| Compound | Space group | Theory | Theoretical largest gap near EF [eV] | Theoretical energy separation between the highest filled and lowest empty states [eV] |
|---|---|---|---|---|
| Ca₂LaTaN₄ | Pmn2₁ | r²SCANh | 3.159 | 3.159 |